{"formula": "GaSb:Hg (F-43m, N_Hg = 5.5×10²⁰ cm⁻³, 3.12% of Ga sites)", "case": "periodic array of neutral dopants, at the undoped r2SCAN+rVV10 lattice, no spin-orbit coupling", "xc": "TASK on r2SCAN geometries", "remark": "not checked against measurements", "Fermi level penetration into the valence band (rigid bands of the pure host, same hole density) [eV]": 0.272, "rigid-band density of states at the Fermi level of the undoped host at the same hole concentration [per eV per cm³]": 3.2e+21}
{"formula": "crystalline AlSb (F-43m) containing 6.25 C_Sb impurities per hundred Sb sites (1.1×10²¹ cm⁻³)", "case": "periodic array of neutral dopants, at the undoped r2SCAN+rVV10 lattice, no spin-orbit coupling", "xc": "TASK on r2SCAN geometries", "remark": "not checked against measurements", "E_V − E_F [eV]": 0.221, "depth of the Fermi level below the CBM [eV]": 2.136}
{"formula": "Mg-doped InAlP2 (P-4m2, 6.25% of In sites substituted, 6.8×10²⁰ cm⁻³)", "case": "ordered alloy, periodic array of neutral dopants, at the undoped r2SCAN lattice, no spin-orbit coupling", "xc": "r²SCAN", "remark": "not checked against measurements", "E_V − E_F [eV]": 0.198, "depth of the Fermi level below the CBM [eV]": 2.136}
{"formula": "GaP:Zn (F-43m, N_Zn = 7.7×10²⁰ cm⁻³, 3.12% of Ga sites)", "case": "periodic array of neutral dopants, at the undoped r2SCAN lattice, no spin-orbit coupling", "xc": "LAK on r2SCAN geometries", "remark": "not checked against measurements", "E_V − E_F [eV]": 0.198, "depth of the Fermi level below the CBM [eV]": 2.410}
{"formula": "Nb-doped 2H-MoS2 (P63/mmc) with 3.12% of Mo sites substituted (5.8×10²⁰ cm⁻³)", "case": "bulk layered crystal, periodic array of neutral dopants, at the undoped r2SCAN+rVV10 lattice, no spin-orbit coupling", "xc": "TASK on r2SCAN+rVV10 geometries", "remark": "not checked against measurements", "E_V − E_F [eV]": 0.307, "depth of the Fermi level below the CBM [eV]": 1.490}
{"formula": "γ-InSe (R3m) with P on 6.25% of the Se sites (1.1×10²¹ cm⁻³)", "case": "bulk layered crystal, periodic array of neutral dopants, site beside 3 In (in its layer's lower half, along z), at the undoped r2SCAN+rVV10 lattice, site symmetry 3m, no spin-orbit coupling", "xc": "LAK on r2SCAN+rVV10 geometries", "remark": "not checked against measurements; another form is close in energy, and other methods may prefer it", "Fermi energy measured down from the top of the valence band in the dopant-free host with as many holes and a uniform neutralizing background [eV]": 0.461}
{"formula": "c-Si (Fd-3m) at a substitutional Be doping level of 3.9×10²⁰ cm⁻³ (atomic fraction 0.781%)", "case": "periodic array of neutral dopants, at the undoped r2SCAN lattice, no spin-orbit coupling", "xc": "LAK on r2SCAN geometries", "remark": "not checked against measurements", "Fermi energy measured down from the top of the valence band in the dopant-free host with as many holes and a uniform neutralizing background [eV]": 0.254}
{"formula": "c-Ge (Fd-3m) at a substitutional Zn doping level of 3.4×10²⁰ cm⁻³ (atomic fraction 0.781%)", "case": "periodic array of neutral dopants, at the undoped r2SCAN lattice, no spin-orbit coupling, conduction band edge taken at L", "xc": "TASK on r2SCAN geometries", "remark": "not checked against measurements", "E_V − E_F [eV]": 0.318, "depth of the Fermi level below the CBM [eV]": 1.006}
{"formula": "AlAs:C (F-43m, N_C = 6.8×10²⁰ cm⁻³, 3.12% of As sites)", "case": "periodic array of neutral dopants, at the undoped r2SCAN lattice, no spin-orbit coupling", "xc": "HSE06 on r2SCAN geometries", "remark": "not checked against measurements", "Fermi energy measured down from the top of the valence band in the dopant-free host with as many holes and a uniform neutralizing background [eV]": 0.153}